Relaxed structures from a DFT study of interstitial Na at the threading screw (c-type) dislocation in AlN (P63mc)

They can include metastable forms and reference structures, such as a clean host or a free molecule. Learned potentials proposed many of the starting structures, and made any amorphous part.

The defect in the dipole's cell (Al336N336Na, charge +3, net moment 2 μB), relaxed in r2SCAN:
673
Lattice="17.0646 -18.8737 2.4891 20.2065 18.8737 -2.4891 0 0 9.9566" pbc="T T T"
N 26.639 11.676 -1.418
N 17.386 11.664 -1.332
N 15.865 14.312 -1.324
N 20.464 11.693 -1.208
N 23.552 11.701 -1.237
N 18.924 14.404 -1.11
N 22.017 14.406 -1.056
Al 14.226 9.894 -1.018
Al 26.666 9.878 -0.871
Al 15.794 7.226 -0.815
Al 17.353 9.879 -0.763
Al 15.808 12.527 -0.828
N 20.469 17.11 -0.813
Al 25.082 7.233 -0.736
Al 20.449 9.891 -0.652
Al 23.549 9.901 -0.688
Al 25.115 12.576 -0.674
Al 18.891 7.193 -0.639
Al 21.991 7.2 -0.611
Al 18.905 12.585 -0.628
Al 22.007 12.589 -0.577
Al 17.328 4.511 -0.543
Al 23.527 4.516 -0.492
Al 17.356 15.275 -0.533
Al 20.427 4.504 -0.449
Al 20.463 15.28 -0.401
Al 18.855 1.814 -0.214
Al 21.935 1.811 -0.193
N 31.331 1.88 -0.125
N 4.921 4.512 -0.111
Al 1.813 0.886 0.077
Al 4.88 0.882 0.096
Al 35.995 0.883 0.112
N 9.225 2.114 0.091
N 7.981 4.62 0.113
Al 14.086 -0.878 0.201
Al 23.469 -0.896 0.155
Al 32.84 0.928 0.209
N 32.847 4.527 0.177
Al 7.888 0.927 0.274
Al 26.506 -0.949 0.372
Al 10.863 1.406 0.393
N 9.593 7.211 0.409
Al 15.75 -3.574 0.51
Al 6.445 3.603 0.482
N 11.037 -4.513 0.595
Al 25.047 -3.604 0.556
N 11.113 4.499 0.616
N 11.152 9.893 0.553
N 29.759 -4.47 0.692
Al 29.667 -1.651 0.725
N 29.711 4.482 0.678
Al 12.632 -3.571 0.835
Al 31.35 3.513 0.846
Al 7.977 6.355 0.817
N 12.697 7.196 0.769
Al 26.586 -6.352 0.911
Al 9.422 3.753 0.919
N 28.189 7.182 0.883
N 14.254 9.893 0.883
Al 28.027 -3.775 0.991
N 12.698 1.86 1.026
N 26.636 9.875 1.028
N 7.966 -4.517 1.065
N 31.5 -1.972 1.072
N 14.235 4.511 1.107
N 26.628 4.472 1.136
N 15.799 7.195 1.085
N 17.36 9.885 1.134
N 15.817 12.577 1.066
Al 11.13 -6.31 1.181
Al 11.103 6.314 1.177
N 25.075 7.19 1.159
N 20.448 9.894 1.248
N 23.54 9.898 1.212
N 25.1 12.596 1.226
Al 9.577 -8.998 1.319
Al 29.734 -6.29 1.277
N 4.905 -4.476 1.345
N 9.488 -1.853 1.282
Al 29.796 6.276 1.271
N 18.89 7.177 1.261
N 21.984 7.187 1.289
Al 12.668 8.999 1.324
N 18.912 12.603 1.271
N 22.004 12.604 1.322
N 28.083 1.817 1.393
N 17.317 4.467 1.358
N 23.522 4.484 1.406
N 17.372 15.31 1.362
N 6.451 -1.773 1.543
Al 12.644 3.649 1.53
N 20.422 4.474 1.451
Al 28.225 8.978 1.468
Al 14.225 11.684 1.478
N 20.468 15.305 1.497
Al 8.007 -6.332 1.561
Al 9.548 -3.721 1.567
Al 31.362 -3.688 1.619
N 34.415 -1.743 1.602
N 15.706 1.744 1.593
N 24.996 1.784 1.615
Al 14.218 6.33 1.577
Al 15.782 9.001 1.624
N 3.37 -1.768 1.664
Al 11.043 -0.99 1.728
N 18.841 1.771 1.686
N 21.941 1.775 1.707
Al 28.249 3.716 1.715
Al 26.657 6.319 1.655
Al 25.101 8.992 1.724
Al 26.656 11.65 1.667
Al 17.352 11.674 1.745
Al 15.811 14.351 1.731
Al 17.324 6.297 1.822
Al 18.893 8.985 1.803
Al 21.996 8.994 1.839
Al 23.556 11.687 1.842
Al 6.463 -3.618 1.922
Al 15.751 3.604 1.933
Al 20.434 6.296 1.925
Al 23.539 6.305 1.879
Al 20.452 11.687 1.869
N 17.285 -0.927 1.999
N 20.402 -0.921 2.002
N 1.823 0.926 1.977
N 4.933 0.926 2
N 35.975 0.934 2.005
Al 25.076 3.62 2.003
Al 18.904 14.381 1.967
Al 22.013 14.38 2.021
Al 3.361 -3.6 2.073
N 14.099 -0.988 2.112
N 23.501 -0.926 2.059
N 10.906 0.791 2.072
N 8.004 0.912 2.146
N 32.766 0.983 2.139
Al 18.865 3.604 2.091
Al 21.971 3.607 2.115
Al 7.95 -0.923 2.223
N 26.545 -0.917 2.228
Al 32.788 -0.931 2.205
Al 14.12 0.914 2.219
N 18.881 -14.369 2.319
N 18.86 -3.609 2.273
N 21.972 -3.612 2.3
Al 4.909 -0.914 2.34
Al 29.203 0.706 2.294
Al 17.293 0.911 2.347
Al 20.468 17.071 2.26
N 15.763 -14.363 2.4
N 20.424 -6.294 2.449
N 15.745 -3.618 2.404
N 29.538 -0.993 2.408
Al 1.813 -0.906 2.365
Al 35.972 -0.903 2.35
Al 20.395 0.91 2.392
Al 23.467 0.909 2.407
Al 26.431 0.898 2.369
N 6.497 3.605 2.387
N 17.323 -11.682 2.503
N 20.433 -11.675 2.481
N 18.875 -8.987 2.519
N 17.315 -6.298 2.497
N 25.086 -3.616 2.463
N 23.527 -11.645 2.611
N 15.769 -8.999 2.627
N 21.982 -8.977 2.559
N 23.539 -6.3 2.553
N 14.208 -11.67 2.677
N 25.097 -8.993 2.745
N 14.213 -6.348 2.693
N 12.656 -3.724 2.712
Al 15.768 -1.777 2.746
Al 18.86 -1.784 2.682
Al 21.953 -1.787 2.711
Al 3.372 1.785 2.667
Al 34.42 1.781 2.744
N 8.045 6.289 2.719
Al 20.424 -15.29 2.848
N 26.643 -6.319 2.81
Al 6.47 1.777 2.774
N 9.593 3.577 2.801
N 31.286 3.69 2.758
Al 17.329 -15.288 2.856
N 12.644 -8.996 2.88
Al 20.419 -4.482 2.93
N 28.169 -3.674 2.86
Al 25.038 -1.789 2.858
Al 14.23 -15.285 3.006
Al 18.88 -12.592 3.025
N 11.078 -11.679 2.985
Al 17.329 -4.487 2.979
Al 23.517 -4.486 3.025
Al 9.643 1.721 3.04
Al 4.921 4.481 2.964
Al 15.783 -12.591 3.119
Al 21.97 -12.582 3.081
Al 17.337 -9.898 3.14
Al 20.427 -9.886 3.109
Al 18.88 -7.187 3.077
Al 21.97 -7.179 3.11
N 11.092 -6.312 3.081
N 11.16 6.261 3.077
Al 23.512 -9.868 3.231
N 9.536 -8.992 3.217
Al 15.797 -7.214 3.198
N 29.779 -6.277 3.176
Al 14.26 -4.566 3.193
Al 28.144 -1.838 3.183
Al 7.999 4.483 3.234
Al 32.9 4.536 3.22
N 29.738 6.301 3.175
N 12.706 8.971 3.224
Al 14.237 -9.893 3.318
Al 25.063 -7.196 3.295
Al 26.589 -4.52 3.326
Al 12.85 -2.005 3.264
Al 31.391 1.956 3.311
Al 12.683 -12.581 3.36
N 9.472 -3.751 3.427
N 12.708 3.513 3.439
N 28.195 8.992 3.367
N 14.267 11.669 3.376
Al 26.628 -9.869 3.484
Al 12.689 -7.219 3.479
N 7.966 -6.329 3.459
N 31.338 -3.559 3.519
N 28.075 3.758 3.543
N 14.25 6.278 3.472
N 26.602 6.339 3.548
Al 9.567 7.191 3.483
N 15.809 8.976 3.522
Al 11.128 -9.901 3.619
Al 28.184 -7.184 3.596
N 11.088 -1.356 3.556
N 25.083 9.006 3.621
Al 11.121 9.889 3.633
N 17.386 11.663 3.64
N 26.651 11.685 3.567
N 15.877 14.337 3.612
Al 11.149 -4.546 3.689
Al 11.101 4.493 3.692
N 17.345 6.268 3.721
N 18.911 8.97 3.701
N 21.999 8.986 3.739
N 23.559 11.705 3.741
Al 9.572 -7.218 3.841
Al 29.719 -4.499 3.777
N 6.45 -3.581 3.825
N 29.606 1.399 3.834
N 15.788 3.56 3.827
Al 29.78 4.528 3.781
N 20.442 6.272 3.823
N 23.529 6.284 3.777
N 20.467 11.69 3.769
N 25.064 3.588 3.905
Al 12.663 7.199 3.857
N 18.933 14.393 3.868
N 22.028 14.405 3.921
N 3.358 -3.571 3.971
N 18.881 3.573 3.989
N 21.975 3.575 4.012
Al 28.222 7.206 3.953
Al 14.228 9.882 3.964
Al 9.436 -2.025 4.087
N 7.99 -0.907 4.095
N 32.835 -0.852 4.13
N 14.186 0.843 4.129
Al 26.667 9.884 4.108
Al 15.813 12.541 4.135
Al 7.98 -4.596 4.18
N 4.928 -0.883 4.239
N 35.986 -0.869 4.244
N 17.32 0.873 4.241
N 26.54 0.897 4.206
Al 14.23 4.529 4.166
Al 15.782 7.203 4.161
Al 25.081 7.232 4.24
Al 17.348 9.875 4.211
N 20.497 17.104 4.16
N 1.825 -0.877 4.263
N 20.416 0.879 4.29
N 23.504 0.881 4.303
Al 27.943 2.065 4.341
Al 26.593 4.613 4.279
Al 18.886 7.19 4.338
Al 20.448 9.889 4.326
Al 23.55 9.904 4.29
Al 18.908 12.577 4.35
Al 25.124 12.585 4.302
Al 4.911 -4.506 4.423
Al 31.329 -1.879 4.388
Al 12.762 1.937 4.436
Al 17.322 4.504 4.436
Al 21.987 7.201 4.369
Al 22.011 12.588 4.401
Al 17.369 15.262 4.448
Al 20.427 4.503 4.529
Al 23.525 4.513 4.485
N 15.833 -1.82 4.64
N 18.895 -1.812 4.582
N 22.002 -1.811 4.611
Al 34.408 -1.801 4.642
N 3.421 1.809 4.565
Al 15.766 1.813 4.635
N 34.509 1.846 4.63
Al 20.473 15.276 4.574
N 20.444 -15.262 4.748
Al 3.371 -1.809 4.744
Al 6.473 -1.826 4.657
N 6.586 1.794 4.673
N 17.327 -15.255 4.755
N 20.439 -4.499 4.83
N 25.149 -1.807 4.761
Al 18.865 1.813 4.761
Al 21.958 1.814 4.79
Al 25.041 1.825 4.755
N 14.205 -15.243 4.901
N 18.886 -12.575 4.924
N 17.331 -4.507 4.877
N 23.562 -4.5 4.929
N 4.967 4.489 4.867
N 15.769 -12.567 5.018
N 21.998 -12.578 4.981
N 17.332 -9.892 5.04
N 20.44 -9.884 5.01
N 18.883 -7.194 4.977
N 21.995 -7.19 5.011
N 9.93 1.701 5.045
N 23.549 -9.888 5.131
N 15.787 -7.224 5.097
N 14.268 -4.616 5.092
N 13.021 -2.111 5.069
N 28.359 -1.825 5.076
Al 17.368 -0.88 5.088
Al 20.442 -0.885 5.083
Al 23.55 -0.886 5.137
Al 1.851 0.888 5.051
Al 4.966 0.877 5.068
Al 36.038 0.894 5.074
N 31.625 2.114 5.125
N 8.093 4.483 5.119
N 32.928 4.637 5.117
Al 17.333 -17.085 5.159
N 14.213 -9.873 5.216
N 25.107 -7.205 5.192
N 26.679 -4.517 5.213
Al 8.159 0.879 5.173
Al 33.015 0.961 5.235
N 12.655 -12.53 5.25
Al 14.357 -0.926 5.257
Al 26.741 -0.919 5.303
Al 18.886 -14.391 5.397
N 26.668 -9.896 5.383
N 12.654 -7.206 5.38
Al 18.89 -3.582 5.354
Al 21.988 -3.584 5.379
Al 11.38 -1.406 5.369
N 9.613 7.192 5.378
Al 15.783 -14.389 5.479
N 11.093 -9.884 5.519
N 28.232 -7.204 5.495
Al 20.434 -6.282 5.529
Al 15.802 -3.601 5.467
Al 6.494 3.574 5.481
N 11.154 9.882 5.532
Al 17.339 -11.694 5.582
Al 20.434 -11.689 5.559
Al 18.886 -8.988 5.597
Al 21.98 -8.982 5.64
Al 17.342 -6.29 5.574
Al 23.534 -6.283 5.635
N 11.133 -4.495 5.589
Al 25.094 -3.585 5.558
Al 29.936 1.457 5.645
N 11.21 4.513 5.578
Al 23.524 -11.685 5.695
Al 15.799 -9.003 5.71
N 9.548 -7.191 5.74
N 29.818 -4.52 5.669
N 29.742 4.519 5.665
Al 14.242 -11.674 5.751
Al 25.079 -8.99 5.824
Al 14.27 -6.352 5.792
Al 9.614 3.57 5.814
Al 8.023 6.292 5.784
N 12.709 7.197 5.754
Al 26.635 -6.301 5.883
Al 12.824 -3.75 5.896
Al 28.21 -3.563 5.899
Al 31.468 3.783 5.895
N 28.188 7.211 5.855
N 14.261 9.88 5.862
Al 12.684 -9 5.96
N 9.545 -1.857 5.998
N 26.644 9.9 6.007
N 15.855 12.525 6.033
Al 11.133 -11.678 6.07
Al 11.143 -6.311 6.149
N 8.009 -4.508 6.077
N 14.279 4.518 6.052
N 15.814 7.196 6.056
N 25.068 7.218 6.137
N 17.374 9.869 6.109
N 28.107 1.934 6.163
N 26.599 4.559 6.176
Al 11.115 6.31 6.165
N 18.9 7.174 6.237
N 20.454 9.892 6.226
N 23.54 9.909 6.189
N 25.107 12.608 6.201
Al 9.579 -8.992 6.292
Al 29.738 -6.299 6.272
N 4.926 -4.463 6.324
N 31.442 -1.882 6.252
N 12.756 1.854 6.267
N 17.339 4.478 6.336
Al 29.786 6.309 6.255
N 21.988 7.186 6.269
Al 12.673 8.998 6.304
N 18.923 12.594 6.251
N 22.01 12.606 6.3
N 20.434 4.472 6.43
N 23.53 4.476 6.387
Al 28.23 9 6.445
Al 14.24 11.671 6.445
N 17.389 15.293 6.357
Al 8.026 -6.325 6.547
Al 9.6 -3.647 6.502
N 34.484 -1.779 6.54
N 15.792 1.775 6.532
Al 14.239 6.334 6.547
N 20.479 15.304 6.473
Al 31.356 -3.718 6.581
N 3.398 -1.767 6.644
N 6.536 -1.74 6.56
N 25.102 1.762 6.649
Al 12.696 3.721 6.552
Al 28.19 3.684 6.611
Al 26.651 6.364 6.636
Al 15.791 8.998 6.6
Al 26.669 11.677 6.643
Al 11.201 0.987 6.71
N 18.872 1.772 6.662
N 21.976 1.772 6.688
Al 25.102 9.012 6.701
Al 17.373 11.648 6.725
Al 15.863 14.268 6.73
Al 17.335 6.302 6.802
Al 18.903 8.979 6.782
Al 22.002 8.994 6.817
Al 20.461 11.683 6.848
Al 23.563 11.693 6.819
Al 6.491 -3.6 6.901
Al 15.779 3.621 6.91
Al 20.441 6.294 6.902
Al 23.546 6.305 6.851
Al 18.923 14.373 6.946
Al 30.113 -0.959 7.016
N 17.317 -0.923 6.993
N 20.43 -0.922 6.983
N 23.553 -0.931 7.03
N 1.857 0.925 6.95
N 4.965 0.93 6.962
N 36.053 0.934 6.976
Al 25.098 3.617 6.974
Al 22.02 14.379 6.999
N 17.373 -17.052 7.054
Al 3.374 -3.598 7.051
N 14.243 -0.912 7.129
N 11.339 -0.794 7.05
N 33.078 0.949 7.079
N 8.15 0.991 7.083
Al 18.879 3.605 7.068
Al 21.983 3.604 7.093
N 26.755 -0.953 7.223
Al 8.12 -0.912 7.189
Al 33.007 -0.876 7.216
N 30.26 0.752 7.216
Al 14.292 0.923 7.208
Al 20.482 17.068 7.242
N 18.905 -14.371 7.297
N 18.871 -3.607 7.254
N 21.986 -3.612 7.277
Al 1.836 -0.907 7.34
Al 4.945 -0.908 7.309
Al 36.017 -0.905 7.323
Al 17.329 0.916 7.333
Al 26.742 0.964 7.258
N 15.79 -14.353 7.379
N 20.431 -6.296 7.428
N 15.752 -3.602 7.372
Al 20.421 0.91 7.369
Al 23.526 0.906 7.361
N 6.502 3.62 7.375
N 17.334 -11.673 7.482
N 20.449 -11.683 7.46
N 18.881 -8.985 7.498
N 21.993 -8.989 7.538
N 17.318 -6.29 7.474
N 23.545 -6.301 7.534
N 25.105 -3.614 7.452
N 23.56 -11.69 7.589
N 15.772 -8.972 7.61
Al 3.39 1.786 7.64
N 14.231 -11.63 7.651
N 25.102 -9.008 7.719
N 14.203 -6.284 7.694
Al 18.874 -1.782 7.665
Al 21.979 -1.786 7.684
Al 6.478 1.779 7.715
N 9.591 3.724 7.691
N 31.339 3.679 7.746
N 8.031 6.348 7.674
Al 17.35 -15.287 7.834
Al 20.452 -15.294 7.824
N 26.649 -6.349 7.772
N 28.209 -3.716 7.791
N 12.654 -3.576 7.779
Al 15.775 -1.775 7.761
Al 25.099 -1.767 7.796
Al 34.543 1.8 7.765
N 12.646 -8.969 7.861
Al 20.425 -4.482 7.907
Al 31.541 1.811 7.945
Al 4.916 4.487 7.948
Al 14.255 -15.265 7.971
Al 18.89 -12.592 8.002
N 11.09 -11.657 7.974
N 11.086 -6.258 8.049
Al 17.326 -4.478 7.951
Al 23.525 -4.483 8.006
Al 12.602 -1.72 8.02
Al 15.793 -12.578 8.093
Al 21.987 -12.597 8.06
Al 17.338 -9.887 8.119
Al 20.432 -9.89 8.087
Al 18.88 -7.184 8.054
Al 21.975 -7.185 8.087
N 11.152 6.311 8.066
Al 23.524 -9.894 8.204
N 9.541 -8.965 8.193
Al 15.79 -7.183 8.182
N 29.779 -6.306 8.175
Al 26.604 -4.554 8.248
Al 14.247 -4.481 8.213
Al 9.395 2.005 8.242
Al 32.922 4.517 8.245
Al 7.985 4.565 8.17
N 29.732 6.267 8.156
N 12.707 8.989 8.203
Al 12.721 -12.517 8.349
Al 14.244 -9.864 8.3
Al 25.065 -7.21 8.264
N 28.197 8.985 8.345
N 14.263 11.681 8.346
N 7.995 -6.275 8.442
N 31.453 -3.764 8.447
N 9.537 -3.512 8.411
Al 28.09 -1.998 8.37
N 12.773 3.75 8.412
N 14.279 6.329 8.445
Al 26.63 -9.884 8.459
Al 12.68 -7.185 8.454
N 11.157 1.353 8.537
N 28.108 3.615 8.527
N 26.618 6.355 8.531
Al 9.555 7.215 8.464
N 15.816 8.996 8.501
Al 11.129 -9.878 8.599
Al 28.181 -7.197 8.58
N 25.082 9.003 8.599
Al 11.118 9.892 8.612
Al 11.144 -4.491 8.666
Al 29.762 -4.512 8.74
Al 11.095 4.546 8.673
Al 29.811 4.471 8.743
N 17.351 6.278 8.703
N 18.914 8.971 8.682
N 21.999 8.985 8.717
Al 9.583 -7.193 8.828
N 6.457 -3.558 8.795
N 29.87 -1.461 8.758
N 15.794 3.582 8.814
N 20.446 6.272 8.802
N 23.536 6.281 8.752
Al 12.672 7.217 8.827
N 3.365 -3.57 8.95
N 25.078 3.581 8.883
Al 28.239 7.203 8.942
N 18.883 3.574 8.967
N 21.978 3.574 8.993
Al 8.013 -4.526 9.136
N 32.974 -0.865 9.069
N 8.056 -0.841 9.099
N 14.253 0.906 9.08
Al 12.807 2.024 9.071
Al 31.589 -2.052 9.2
N 1.829 -0.876 9.239
N 4.924 -0.87 9.204
N 36.013 -0.873 9.224
N 17.309 0.885 9.232
N 26.563 0.881 9.191
Al 14.262 4.597 9.167
Al 26.603 4.638 9.201
Na 29.527 0.703 9.285
N 20.397 0.878 9.266
N 23.459 0.857 9.256
Al 4.92 -4.498 9.402
Al 9.476 -1.936 9.407
N 3.361 1.816 9.539
Al 6.474 -1.81 9.602
N 18.826 -1.806 9.564
N 21.94 -1.818 9.583
N 6.418 1.823 9.609
Al 15.764 1.828 9.647
Al 27.593 2.257 9.649
N 17.343 -15.253 9.735
N 20.453 -15.26 9.723
Al 3.373 -1.808 9.719
N 15.662 -1.793 9.661
N 25.021 -1.825 9.69
Al 34.459 -1.804 9.657
Al 24.965 1.8 9.672
N 34.433 1.82 9.667
N 20.406 -4.497 9.807
N 14.233 -15.238 9.878
N 18.885 -12.569 9.902
N 17.28 -4.486 9.855
N 23.518 -4.511 9.905
N 15.772 -12.557 9.993
N 21.993 -12.574 9.959
N 17.32 -9.876 10.018
N 20.43 -9.88 9.987
N 18.862 -7.184 9.955
N 21.975 -7.189 9.986
N 12.321 -1.702 10.026
Al 17.374 -17.083 10.14
N 23.532 -9.88 10.101
N 15.75 -7.182 10.078
N 26.579 -4.621 10.146
N 14.154 -4.482 10.099
Al 17.277 -0.876 10.061
Al 20.389 -0.886 10.059
N 12.665 -12.545 10.247
N 14.207 -9.868 10.197
N 25.074 -7.231 10.163
N 27.901 -2.082 10.194
Al 18.855 -3.578 10.33
Al 18.892 -14.386 10.375
N 26.66 -9.881 10.36
N 12.631 -7.193 10.35
Al 21.954 -3.586 10.356
Al 15.798 -14.376 10.455
Al 20.428 -11.683 10.537
N 11.089 -9.89 10.497
N 28.215 -7.2 10.483
Al 20.417 -6.278 10.506
Al 17.337 -11.684 10.56
Al 18.877 -8.98 10.576
Al 21.968 -8.976 10.615
Al 17.322 -6.276 10.554
Al 23.513 -6.29 10.608
Al 14.246 -11.672 10.738
Al 23.509 -11.664 10.667
Al 15.785 -8.982 10.687
N 9.537 -7.198 10.725
Al 25.061 -8.999 10.801
Al 14.221 -6.293 10.76
Al 12.679 -8.994 10.938
Al 11.13 -11.692 11.045
N 17.332 -17.056 12.04
